Within r2SCAN+rVV10, the reaction O-H* + Hf(NMe2)4 → O-Hf(NMe2)3* + HNMe2 (Hf(NMe2)4 = tetrakis(dimethylamido)hafnium) at a full inhibitor layer of butyl(dimethylamino)dimethylsilane (bound by SiMe2(nBu)(NMe2) + H* → SiC6H15* + C2H7N; 2.5 per nm²) on a-HfO₂ (6.7 OH/nm²) (1.19 nm² cell) (remark: not checked against measurements; a surface atom is drawn up, over an unknown barrier; an unconfirmed saddle; one patch of a glass that a learned potential made) is found to have a transition-state energy (relative to the separated reactants) of 1.96 eV, an activation barrier (from the adsorbed state) of 2.70 eV and a shift of the transition-state energy by the inhibitor (inhibited less uninhibited surface, each at its best site) of 4.02 eV. The reaction MoCl5 → MoCl4* + Cl* at a full inhibitor layer of phenol (bound by phenol → C6H5O* + ½ H2; 5.6 per nm²), less one molecule per cell, on bare TiN(100) (1.78 nm² cell) was studied in rev-vdW-DF2//r2SCAN+rVV10 (remark: not checked against measurements; the top may be a constrained point on the way into the layer), where its transition-state energy (relative to the separated reactants) equals 0.64 eV and its shift of the transition-state energy by the inhibitor (inhibited less uninhibited surface, each at its best site) equals 5.47 eV.